DFT results

r2SCAN meta-GGA gives the Ti_Si defect near the polar-face SiO2/4H-SiC interface (SiO2 on carbon-face (000-1) 4H-SiC, site in the SiC 1.3 Å away from interface 2, with 4 nearest-neighbour C) (remark: one site in one model; one charge is only metastable) an E_t − E_v (+1/0), 4H-SiC of -0.10 eV and an E_t − E_v (0/-1), 4H-SiC of 2.73 eV.